Simulation summary

With HSE06 ΔSCF on r2SCAN+rVV10 geometries, we obtain for a C atom (in C9H17HfN2; bonded to 3 H and N; one of 4 alike) of the adsorbed product of the step O-H* + HfCp(NMe2)3 → O-Hf(C5H5)(NMe2)2* + HNMe2 on OH-terminated α-cristobalite SiO₂(101) bearing 4.9 single Si–OH groups per square nanometer (surface coverage 0.61 nm⁻²) (remark: not checked against measurements; the product may have lower forms) a XPS C 1s chemical shift referenced to C bonded to 3 H and one N in gaseous tris(dimethylamido)cyclopentadienylhafnium of 0.36 eV. With a collision-limit estimate on PBE0-D3(BJ), we obtain for the gas-phase reaction Zr(NEt2)(OMe)3 → Zr(NEt2)(OMe)2 + OMe (remark: not checked against measurements) a log10 of an upper bound on the high-pressure rate constant in s⁻¹ at 200 °C of -30.1, a log10 of an upper bound on the high-pressure rate constant in s⁻¹ at 300 °C of -21.4 and a log10 of an upper bound on the high-pressure rate constant in s⁻¹ at 400 °C of -15.3. Calculations on the reaction HfCl4 → HfCl3* + Cl* at a full inhibitor layer of (dimethylamino)trimethylsilane (bound by SiMe3(NMe2) → SiC3H9* + C2H6N*; 0.8 per nm²) on bare amorphous HfO2 (1.19 nm² cell, gas at 10 Pa) with transition-state theory on optB88-vdW//r2SCAN+rVV10 (remark: not checked against measurements; from a constrained structure, not a true saddle; one patch of a glass that a learned potential made; with estimated vibrations) yield a common logarithm of the forward reaction rate coefficient (per second, from the adsorbed state) at 250 °C of 11.7. Calculations on P at the Σ7 (21-30)[0001] symmetric tilt grain boundary in hcp Ru (substituting for Ru, 1.64 solute atoms per nm²) with LAK + Landauer transport (remark: the same calculation in r2SCAN missed its lab check on pure metals' clean boundaries; the solute changed the boundary's structure; may not be converged) yield a change in specific resistance relative to the clean grain boundary of 0.121 fΩ m², a specific resistance (resistance × area) of 0.699 fΩ m², a ⟨R⟩, average electron reflection probability of 50.7 % and a ballistic Landauer conductance per unit area of 0.7250 ×10¹⁵ S/m². With RPBE, we obtain for adsorbed Zn cluster of size n = 5 on W(110) (not reacted with the substrate) (remark: the same calculation in r2SCAN+rVV10 missed its lab check) an energy of the heaped or upright form less the flat-lying form of 0.83 eV. Calculations on IrAl₃ (P6₃/mmc) (relaxed using the r2SCAN functional) with LAK + Boltzmann transport with a constant mean free path (remark: not checked against measurements) yield a three-axis-averaged transverse orbital Δρ/ρ(0) at Bℓ = 100 T nm (ℓ the mean free path) of 0.40 %, a three-axis-averaged transverse orbital Δρ/ρ(0) at Bℓ = 1000 T nm (ℓ the mean free path) of 24 %, an orbital LMR at B × MFP = 100 T nm (mean of three axes) of 0.081 % and an orbital LMR at B × MFP = 1000 T nm (mean of three axes) of 2.9 %. With harmonic transition-state theory on r2SCAN+rVV10//rev-vdW-DF2, we obtain for the elementary step ScI₃* + AlH₂* → AlH₂I* + ScI₂* on Al/Sc-terminated Al₃Sc(111) (remark: the same calculation in rev-vdW-DF2 missed its lab check on barriers) a common logarithm of the rate constant of the forward reaction in s⁻¹ per site, at 200 °C and unit coverages of -2.3, a common logarithm of the rate constant of the forward reaction in s⁻¹ per site, at 300 °C and unit coverages of 0.3, a common logarithm of the rate constant of the forward reaction in s⁻¹ per site, at 400 °C and unit coverages of 2.1 and a log10 of the reverse rate constant in s⁻¹ at 300 °C, per site at unit coverages of 9.4. Calculations on the gas-phase reaction cyclo[C(CH2CH3)(SiCl3)CHCHCHCH] → cyclo[C(SiCl3)CHCHCHCH] + C2H5 with CCSD(T)//PBE0-D3(BJ) yield a ΔH_rxn at 298 K of 298.1 kJ/mol. Calculations on AlCo (Pm-3m) (stretched along [111], otherwise unconstrained) with PBEsol (remark: the same calculation in r2SCAN missed its lab check) yield a theoretical tensile strength, taken at the first true-stress peak of 29.7 GPa. Calculations on an unsupported 8-cation-layer Hf₀.₅Zr₀.₅O₂ (-101) slab cleaved from the monoclinic P21/c phase (alternating Hf/Zr layers, coverage of 3 HF per 35 Å² surface cell on each side) with r2SCAN on r2SCAN+rVV10 geometries (remark: not checked against measurements) yield a surface energy σ (mean of both faces, relative to the crystal and free HF at 0 K) of -1.03 J/m^2, an E − E_ref (ref.: bulk monoclinic P21/c with isolated HF at 0 K) of -282.0 meV per cation and an energy of adsorption on the initially bare film, per HF (negative when energetically favoured) of -1.866 eV. Calculations on HfCl4 adsorbed on a full inhibitor layer of 1,2,4-triazole (bound by triazole + NH2* → C2H2N3* + NH3; 3.4 per nm²), less one molecule per cell, on amorphous Si3N4 with 4.3 NH2 and 4.3 NH per nm² (1.16 nm² cell) with transition-state theory on HSE06-D3(BJ)//r2SCAN+rVV10 (remark: not checked against measurements; one patch of a glass that a learned potential made; the slab has a lower form; with estimated vibrations) yield an Arrhenius E_des for intact molecular desorption at 250 °C of 2.06 eV, a lg(k_des/s⁻¹), molecular desorption, T = 150 °C of -7.8, a lg(k_des/s⁻¹), molecular desorption, T = 250 °C of -3.1 and a lg(k_des/s⁻¹), molecular desorption, T = 350 °C of 0.1. Calculations on interstitial Ni in 2H-MoS2 (P63/mmc) with r2SCAN+rVV10 (remark: a lower state may be missing) yield an unpaired-spin count for q = +1 of 1, an unpaired-spin count for q = 0 of 0.0 and a μ_Ni in the PAW sphere at defect charge state q = +1 of 0.36 μB. With CCSD(T)//PBE0-D3(BJ), we obtain for the gas-phase reaction Ge2H6 + HF → GeH3F + GeH4 (remark: not checked against measurements; the barrier from the reactants' complex may be much higher) a single-step enthalpy barrier at 298 K from separated reactants of 193.6 kJ/mol. With HSE06 ΔSCF, we obtain for an O atom (bonded to 3 Hf at 2.04 to 2.12 Å; 2.7 Å from the defect's centre; 5.1 Å into the amorphous HfO2 from the interface) at an O vacancy (charge +2; 4.2 Å into the amorphous HfO2 from the interface) in a stack of HfO₂/Si(001) interface (remark: atoms' shifts narrowly missed their lab check; one small model of the interface; includes a wider rearrangement of the stack; atoms move off their sites; the defect has rebonded away from its first site; not converged with the cell's size) an EB(O 1s, with defect) − EB(O 1s, same atom without defect) of 0.46 eV. Calculations on Mo(CH₃)_ads → Mo_ads + CH₃_ads on molybdenum (110) with rev-vdW-DF2 (remark: this method missed its lab check) yield a forward activation barrier from the adsorbed reactant of 0.05 eV. With DLPNO-CCSD(T)/CBS//B3LYP-D4 plus ωB97M-V/SMD solvation, we obtain for aqueous Si-O scission with OH⁻ as the etching species (Si(OH)₂F-OSiH₃ cluster for SiO₂) (2 additional explicit water molecules, 1 M etchant, associative mechanism) (remark: this method missed its lab check) a ΔG‡ at 25 °C (maximum rise in G from the reactants or any prior minimum) of 61.7 kJ/mol and a log10 of the reaction rate per bond in 1/s from the Eyring equation at 25 °C with 1 M etchant of 2.0. With PBE0-D3(BJ)//ωB97X-D3(BJ), we obtain for the BH(CH₃)₂···BH₂CH₃ product complex formed by gas-phase ligand exchange between B(CH₃)₃ and BH₃ (singlet spin state) (remark: not checked against measurements) an enthalpy relative to the separated reactants at 298 K of -141.9 kJ/mol. Calculations on gaseous Nb(OEt)3 (name: triethoxoniobium) with ωB97M-V//ωB97X-D3(BJ) yield a ΔE_elec(triplet − singlet) of 0.36 eV. With r2SCAN-D4//ωB97X-D3(BJ), we obtain for the gas-phase ion-pair formation e⁻ + Mo(allyl) → Mo⁺ + allyl⁻ + e⁻ (remark: not checked against measurements) a thermodynamic threshold energy at 0 K of 8.72 eV. With rev-vdW-DF2, we obtain for Sc substituting for one Al atom at a depth of 4.2 Å in Al/Ni-terminated NiAl(110) a Δz of Sc from the topmost clean-surface atoms (positive outward) of -4.11 Å, a displacement Δr of Sc from its nominal lattice site of 0.06 Å, a minimum Sc–Ni interatomic distance of 2.56 Å, a minimum Sc–Al interatomic distance of 2.90 Å, a Bader charge on Sc of 1.34 e and a largest atomic displacement in the host lattice of 0.13 Å. Calculations on the gas-phase dissociative electron attachment e⁻ + Ta(NEt)I3 → Ta(NEt)I2 + I⁻ with B2GP-PLYP-D3(BJ)//ωB97X-D3(BJ) (remark: not checked against measurements) yield a thermodynamic threshold energy at 0 K of 0.85 eV. With ωB97M-V//ωB97X-D3(BJ), we obtain for the gas-phase dissociative ionization e⁻ + InH3 → InH2 + H⁺ + 2 e⁻ (remark: not checked against measurements) a thermodynamic threshold energy at 0 K of 16.52 eV. Calculations on the point defect Al_Ir in Ir (Fm-3m) with r2SCAN yield a Bader charge on Al of 2.32 e, an Al magnetic moment of 0.0 μB, a defect relaxation volume of -0.7 Å^3 and a nearest Al–Ir separation of 2.71 Å. With scalar-relativistic CCSD(T), we obtain for an isolated system of two neutral osmium atoms (lowest-lying state found, measured from the free-atom dissociation limit) (remark: not checked against measurements; lacks spin-orbit coupling, which matters here) a pair interaction energy at an interatomic distance of 1.8 Å of -0.306 eV and a pair interaction energy at an interatomic distance of 2 Å of -2.708 eV.